{"compound": "Ca2RbCs3H8", "space_group": "Amm2, orthorhombic", "method": "GGA-PBEsol", "mean electron effective mass [electron masses]": 0.70}